transition-state theory on rev-vdW-DF2//r2SCAN+rVV10 gives the reaction [C5H9O2]* + HfCp(NMe2)3 → NMe2* + [C5H9O2]Hf(C5H5)(NMe2)2 (HfCp(NMe2)3 = (cyclopentadienyl)tris(dimethylamido)hafnium) at a full inhibitor layer of pivalic acid (bound by tBuCOOH + OH* → C5H9O2* + H2O; 2.8 per nm²) on amorphous SiO2 with 4.1 OH per nm² (1.45 nm² cell, gas at 10 Pa) (remark: not checked against measurements; a spectator ligand has slipped on or left its metal; one patch of a glass that a learned potential made; the slab has a lower form; with estimated vibrations) a log10 of net reaction events per site per second at 150 °C, disregarding competing reactions of -27.0, a log10 of net reaction events per site per second at 250 °C, disregarding competing reactions of -23.0 and a log10 of net reaction events per site per second at 350 °C, disregarding competing reactions of -20.3.
transition-state theory on rev-vdW-DF2//r2SCAN+rVV10 gives the reaction MoF6 → MoF5* + F* (opening one of the surface's Si-N bonds) on a-Si3N4 surface bearing 4.3 NH2 groups and 4.3 NH groups per nm² (1.16 nm² surface unit cell, gas-phase pressure of 10 Pa) (remark: this method missed its lab check on sticking probabilities; its edge-sharing tetrahedra may be unusually reactive; one patch of a glass that a learned potential made; the product can fall back, so it assumes a further step that takes 1 s; the slab has a lower form; with estimated vibrations) a log10 of net reaction events per site per second at 150 °C, disregarding competing reactions of 3.6, a log10 of net reaction events per site per second at 250 °C, disregarding competing reactions of 1.7, a log10 of net reaction events per site per second at 350 °C, disregarding competing reactions of -0.7 and a log10 of net reaction events per site per second at 450 °C, disregarding competing reactions of -2.5.